C10H6Br4Cl2CoN2 in P-4b2 by r2SCAN+rVV10 => shear modulus G 11.0 GPa, modulus of elasticity in tension 27.7 GPa, Poisson's ratio ν 0.26, theoretical density 2.89 g/cm³, bulk modulus B 19.0 GPa, universal anisotropy index (5G_V/G_R + K_V/K_R − 6) 0.44
Ba3Sr2Mg2 in R-3m by r2SCAN => shear modulus G 7.5 GPa, modulus of elasticity in tension 18.9 GPa, Poisson's ratio ν 0.26, theoretical density 3.18 g/cm³, bulk modulus B 13.0 GPa, universal anisotropy index (5G_V/G_R + K_V/K_R − 6) 1.0
Y7Fe2Se2 in Imm2 by r2SCAN => shear modulus G 34.7 GPa, modulus of elasticity in tension 87.0 GPa, Poisson's ratio ν 0.25, theoretical density 5.32 g/cm³, bulk modulus B 58.9 GPa, universal anisotropy index (5G_V/G_R + K_V/K_R − 6) 0.24
EuGe2-type calcium disilicide by r2SCAN => shear modulus G 39.0 GPa, modulus of elasticity in tension 97.6 GPa, Poisson's ratio ν 0.25, theoretical density 2.49 g/cm³, bulk modulus B 60.7 GPa, universal anisotropy index (5G_V/G_R + K_V/K_R − 6) 1.5; vs observed: CaSi2 (R-3m): density = 2.5 g/cm³ (298 K)